With PBEsol on HSE06 geometries, we obtain for a complex of a Ti substitutional on Al and a Mg substitutional on Al (Ti_Al–Mg_Al) in wurtzite AlN (P63mc) (charge -1, spin 1/2, about Cs symmetry, nucleus: Ti with 4 N at 1.90 to 2.09 Å, part of the defect and with the most spin) (remark: not checked against measurements) a quadrupole coupling eQVzz/h of ⁴⁷Ti of 24.4 MHz.

With PBEsol on HSE06 geometries, we obtain for a complex of a Ti substitutional on Mg and a F substitutional on O (Ti_Mg–F_O) in rock-salt MgO (charge +1, spin 1, about C4v symmetry, nucleus: Ti with 5 O at 2.13 to 2.16 Å and 1 F at 2.24 Å, part of the defect and with the most spin) (remark: not checked against measurements) a quadrupole coupling eQVzz/h of ⁴⁷Ti of -11.1 MHz.

Calculations on Tc on Ti's site in rutile TiO2 (P42/mnm) (charge -1, spin 1, about D2h symmetry, nucleus: Ti with 6 O at 1.86 to 2.05 Å, 2.84 Å from the atom with the most spin, mean of 2 alike) with r²SCAN on HSE06 geometries (remark: not checked against measurements) yield a quadrupole coupling eQVzz/h of ⁴⁷Ti of 17.2 MHz.

Calculations on a Rh substitutional on Ti (Rh_Ti) in tetragonal TiSrO3 (I4/mcm) (charge +1, spin 1, about C1 symmetry, nucleus: Ti with 6 O at 1.85 to 2.14 Å, 3.99 Å from the atom with the most spin, mean of 2 alike) with DD-PBE0 on HSE06 geometries (remark: not checked against measurements; some of the distortion may be the host's own) yield a quadrupole coupling eQVzz/h of ⁴⁷Ti of 21.1 MHz.

With PBEsol on HSE06 geometries, we obtain for a complex of a Ti substitutional on Hf and a Lu substitutional on Hf (Ti_Hf–Lu_Hf) in monoclinic HfO2 (P21/c) (charge +2, spin 3/2, about C1 symmetry, nucleus: Ti with 7 O at 1.83 to 2.21 Å, part of the defect, 2.12 Å from the atom with the most spin) (remark: not checked against measurements) a quadrupole coupling eQVzz/h of ⁴⁷Ti of -31.6 MHz.

Calculations on a complex of a Ti substitutional on Si and a Si antisite on the N site (Ti_Si–Si_N) in beta-Si3N4 (charge 0, spin 1/2, on the N site with 3 Si at a mean 1.73 Å, about Cs symmetry, nucleus: Ti with 4 N at 2.15 to 2.52 Å and 1 Si at 2.32 Å, part of the defect and with the most spin) with DD-PBE0 on HSE06 geometries (remark: not checked against measurements) yield a quadrupole coupling eQVzz/h of ⁴⁷Ti of 66.6 MHz.